Computed values

When a single absorbed water molecule in amorphous Ga₂O₃ (as H2O or 2 OH) (at a site beside a void where it rests at charge 0 as two hydroxyls, with O bonded to Ga at 1.89 Å, Ga at 2.10 Å, and O bonded to Ga at 1.87 Å, Ga at 1.90 Å, Fermi level at the conduction band minimum, against water vapour) is calculated with DFT (r2SCAN) (remark: a learned potential made the glass; not checked against measurements, and a related check on crystals missed; without dispersion; one site in one model; includes a lasting rearrangement of the glass), the defect formation energy, q = 0 is -0.98 eV.
When interstitial Li atom in the vicinity of the SiO₂/Si₃N₄ interface (3.2 Å into the amorphous SiO2 from interface 2, bonded to 3 O at charge +1, Fermi level at the VBM of amorphous Si3N4, against bcc Li) is calculated with HISS (remark: one site in one model; a hybrid's energy for a metal is a doubtful reference; not checked against measurements), the formation energy (q = +1) is -3.93 eV.
We ran RPBE//rev-vdW-DF2 on Al(CH₃CH(CH₂)CH₃)3Cl adsorbed on a (100)-oriented, aluminum-terminated NiAl substrate (remark: the same calculation in rev-vdW-DF2 missed its lab check) and found that its formation energy relative to Al(s), CH₄(g), HCl(g) and H₂(g) is 8.21 eV.
We ran DFT (r2SCAN) on an interstitial O atom near the interface of a SiO₂ layer on Si(111) (6.2 Å into a-SiO₂ from interface 1, 2 Si neighbours at q = 0, 2 Si neighbours at q = -2, E_F = E_VBM(Si), vs. O₂ molecules) (remark: one site in one model; includes a wider rearrangement of the stack; not converged with the cell's size; its depth differs with its charge; not checked against measurements) and found that its formation energy (q = -2) is 1.47 eV.
We ran DFT (r2SCAN) on N_O defect near the interface between amorphous HfO₂ and the amorphous InGaZn₄O₇ beneath it (4.0 Å into the amorphous InGaZn4O7 from interface 2, at a site bonded to 1 Ga + 2 Zn, Fermi level at the VBM of amorphous InGaZn4O7, against N2 molecules and O2 molecules) (remark: one site in one model; not checked against measurements) and found that its formation energy (q = +3) is 2.21 eV, its formation energy (q = +1) is 3.71 eV and its formation energy (q = 0) is 4.47 eV.
When V_N near the Si₃N₄/GaN(11̄00) interface (1.3 Å inside amorphous Si₃N₄ from interface 2, site coordinated by 3 Si, Fermi level at the valence band maximum of GaN, relative to N₂ molecules) is calculated with DFT (r2SCAN) (remark: one site in one model; not checked against measurements), the formation energy (q = 0) is 3.43 eV.
When a Si vacancy near the SiO₂/relaxed Si₀.₅Ge₀.₅(001) interface (in Si₀.₅Ge₀.₅, 4.9 Å off interface 2, site with 2 Ge and 2 Si bonds, E_F − E_VBM(Si₀.₅Ge₀.₅) = 0, Si as reservoir) is calculated with HISS (remark: one site in one model; not converged with the cell's size; not checked against measurements), the formation energy (q = +1) is 3.47 eV.
We ran RPBE//rev-vdW-DF2 on CF2C(O)CC(CF3)O adsorbed on Al/Cu-terminated η2-CuAl(001) (axes b < c < a) (remark: the same calculation in rev-vdW-DF2 missed its lab check) and found that its formation energy (gas-phase reference states: H₂O, CH₄, HF, H₂) is 10.32 eV.